DFT results

Si hop via Si0–Si2+–O at the (001) Si/SiO₂ interface (model A, entry 38, d_Si–Si = 2.34 Å, θ_Si–O–Si = 143°) by r²SCAN (CP2K, relaxed) => formation energy referenced to the atom in crystalline Si 4.01 eV, final-state energy relative to the initial state of the hop 0.358 eV
K hopping along Si³⁺-O-Si⁴⁺ at a Si(111)/SiO2 interface, model A (across 8: Si-O-Si 133°) at -2.4% strain by r²SCAN (CP2K, relaxed, test path: True) => formation energy referenced to the atom in crystalline Si -3.87 eV, hopping barrier 0.0892 eV
Si hopping along Si⁰-Si²⁺-NH(for O) at a rough Si(001)/SiO2 interface (entry 27: Si-Si 2.45 Å, Si-O-Si 142°) at +1.7% strain by PET-MAD (a learned potential) => formation energy referenced to the atom in crystalline Si 2.80 eV, final-state energy relative to the initial state of the hop -0.410 eV
N hopping along C(for Si¹⁺)-Al(for Si³⁺)-O at a Si(111)/SiO2 interface, model A (entry 29: Si-Si 2.34 Å, Si-O-Si 136°) at -1.2% strain by PET-MAD (a learned potential) => formation energy referenced to the atom in crystalline Si -2.42 eV, final-state energy relative to the initial state of the hop 6.11 eV
O–Si(IV)–O hop of sulfur around site 81 (∠Si–O–Si = 138° and 162°) in model C of amorphous SiO₂ by PET-MAD (a learned potential) => formation energy referenced to the atom in crystalline Si 2.51 eV, final-state energy relative to the initial state of the hop 0.653 eV
O hopping along O-Si⁴⁺-CH2(for O) in amorphous SiO2, model E (around 31: Si-O-Si 120° and 120°) by PET-MAD (a learned potential) => formation energy referenced to the atom in crystalline Si 4.27 eV, hopping barrier 1.93 eV
Pb hopping along Si¹⁺-O-Sn(for Si⁴⁺) at a Si(110)/SiO2 interface, model A (across 8: Si-O-Si 135°) at -0.1% strain by PET-MAD (a learned potential) => formation energy referenced to the atom in crystalline Si -1.39 eV, final-state energy relative to the initial state of the hop 0.821 eV
Si hop at the Si(001)/SiO₂ interface (model A, ε = -2.0%, path 5 across C_(Si³⁺)–O–Si⁴⁺, θ(Si–O–Si) = 134°) by HSE06 (VASP, on relaxed structures, arrangements: 3) => formation energy referenced to the atom in crystalline Si 2.12 eV, final-state energy relative to the initial state of the hop 1.31 eV
Ge hopping along C(for Si²⁺)-O-Si²⁺ at a Si(001)/SiO2 interface, model A (across 7: Si-O-Si 138°) at -6.0% strain by hybrid DFT (HSE06) => formation energy referenced to the atom in crystalline Si 1.48 eV, final-state energy relative to the initial state of the hop 1.55 eV
Se hopping along O-Si⁴⁺-O at a Si(001)/SiO2 interface, model A (around 16: Si-O-Si 140° and 162°) at -8.0% strain by PET-MAD (a learned potential) => formation energy referenced to the atom in crystalline Si 2.90 eV, hopping barrier 0.559 eV
S diffusion path Ge(on Si0)-Si2+-O (SiO₂/Si(111) interface, model C, entry #45, Si-Si = 2.42 Å, Si-O-Si = 139 deg) by r²SCAN (VASP, relaxed) => formation energy referenced to the atom in crystalline Si -2.51 eV, final-state energy relative to the initial state of the hop 2.50 eV, hopping barrier 3.54 eV
O–Si⁴⁺–O hop of As around site 27 (∠Si–O–Si = 159° and 179°) in model F of a thick Si(001)–SiO₂ interface at strain ε = +4.0% by r²SCAN (CP2K, on a learned potential's structure, spin orbit: False) => formation energy referenced to the atom in crystalline Si 3.14 eV, final-state energy relative to the initial state of the hop -1.32 eV
Si hopping along O-Sn(for Si⁴⁺)-O at a Si(110)/SiO2 interface, model B (around 9: Si-O-Si 130° and 122°) by PET-MAD (a learned potential) => formation energy referenced to the atom in crystalline Si 2.05 eV, final-state energy relative to the initial state of the hop -1.75 eV
interfacial P jump in Si(110)/SiO₂ (model C, O-Si⁴⁺-O route around site 5, ∠Si-O-Si 129°/154°, strain ε = +2.4%) by HSE06 (VASP, on relaxed structures) => formation energy referenced to the atom in crystalline Si 2.95 eV, final-state energy relative to the initial state of the hop -0.502 eV
Ga hopping along O-Si⁴⁺-O at a Si(110)/SiO2 interface, model A (around 17: Si-O-Si 135° and 117°) at -1.2% strain by PET-MAD (a learned potential) => formation energy referenced to the atom in crystalline Si 3.91 eV, final-state energy relative to the initial state of the hop 0.772 eV
C migration along O-Si⁴⁺-O at the Si(001)/SiO₂ interface under +4.0% strain (model B, around site 2, Si-O-Si angles 123° and 135°) by PET-MAD (a learned potential) => formation energy referenced to the atom in crystalline Si 3.13 eV, final-state energy relative to the initial state of the hop -0.275 eV